Crystal  Space group  System  Theory  Remark  Formation energy E_f [eV]
Ti2Zr2MoC5  R3m  neutral C vacancy (site 3 of 5), 40-atom cell, from the pure elements  PBEsol  -  1.01
NbW3S3Se5  Pm  neutral selenium vacancy (VSe) (site 4 of 5), 24-atom cell, from the pure elements  PET-OMat-S (machine-learned potential)  doubtful: it includes the strain energy of another functional's geometry  2.96